| formula | symmetry | functional | remark | lattice thermal conductivity along a at 300 K by the Boltzmann equation in r2SCAN+U [W/(m K)] | lattice thermal conductivity along b at 300 K by the Boltzmann equation in r2SCAN+U [W/(m K)] | lattice thermal conductivity along c at 300 K by the Boltzmann equation in r2SCAN+U [W/(m K)] | lattice thermal conductivity in its best direction at 300 K by the Boltzmann equation in r2SCAN+U [W/(m K)] | mean lattice thermal conductivity with one isotope of each element at 300 K by the Boltzmann equation in r2SCAN+U [W/(m K)] |
|---|---|---|---|---|---|---|---|---|
| monoclinic Cu2Al6O5(BO3)4 | Cm | r2SCAN+U | without scattering by spins | 3.60 | 4.61 | 3.88 | 4.61 | 4.22 |